First-principles data

compound; theory; remark; result
R-3m CdCl2(0001) on Cm AlGa3N4(010) [wurtzite (11-20)]; r2SCAN+rVV10 with HSE06 band edges; -; "valence band discontinuity ΔEv (positive if higher in CdCl2) -2.32 eV; conduction band discontinuity ΔEc (positive if higher in CdCl2) -1.19 eV"
NdGa2(10-11) (P6/mmm)/TlSbTe2(0001) (R-3m) stack; r2SCAN+rVV10; -; "smallest cross-interface atomic separation 2.54 Å; interface dipole 0.436 eV"
Ta(100) (Im-3m)/HfO2(001) (P42/nmc) stack; r2SCAN+rVV10; this method failed a lab check: work of separation; work of separation 2.43 J/m^2
HfB12(111) (Fm-3m)/ZnSiO3(100) (C2/c) Schottky contact; r2SCAN+rVV10 with HSE06 band edges; this method failed a lab check: a barrier's change between two metals on one substrate; "electron Schottky barrier 1.44 eV; hole Schottky barrier 4.11 eV"
interface between MgNi and Al2O3; r2SCAN with HSE06 band edges; "a learned potential made the glass; doubtful"; hole Schottky barrier 4.97 eV
Al2O3(0001) (R-3c) covered by BaSnF6(11-20) (R-3); r2SCAN+rVV10 with HSE06 band edges; -; "valence band discontinuity ΔEv (positive if higher in BaSnF6) -2.45 eV; conduction band discontinuity ΔEc (positive if higher in BaSnF6) -2.89 eV"
C2/c Bi2Ti4O11(201) on Fm-3m PbS(110); r2SCAN+rVV10 with HSE06 band edges; -; "valence band discontinuity ΔEv (positive if higher in Bi2Ti4O11) -2.87 eV; conduction band discontinuity ΔEc (positive if higher in Bi2Ti4O11) 0.243 eV"
Si/SiGe (31.25% Ge) (substrate: Si0.8125Ge0.1875(110)); HSE06 + spin-orbit coupling; -; "conduction band discontinuity ΔEc (positive if higher in Si0.6875Ge0.3125) 0.137 eV; valence band discontinuity ΔEv (positive if higher in Si) -0.248 eV; theoretical band gap of Si 1.07 eV; theoretical band gap of Si0.6875Ge0.3125 0.961 eV"
BaHfN2(001) (P4/nmm) covered by SnO(001) (P4/nmm); r2SCAN+rVV10 with HSE06 band edges; -; "valence band discontinuity ΔEv (positive if higher in SnO) 0.0310 eV; conduction band discontinuity ΔEc (positive if higher in SnO) -1.87 eV"
Pmn21 Ag3PS4(100) on Ia-3 AgSbF6(100); r2SCAN+rVV10; -; "work of separation 0.558 J/m^2; smallest cross-interface atomic separation 2.41 Å; interface dipole -0.496 eV"
single-layer MoSi2N4 supported on Y(0001); r2SCAN+rVV10; -; "Wad (unrelaxed) 0.773 J/m^2; interface distance d 2.51 Å; contact work function 3.17 eV; vacuum-level shift ΔE_vac upon sheet adsorption 0.132 eV"
Ga2O3(10-11) (R-3c)/BaGeF6(01-12) (R-3m) stack; r2SCAN+rVV10; -; "work of separation 0.648 J/m^2; smallest cross-interface atomic separation 1.97 Å; interface dipole 0.763 eV"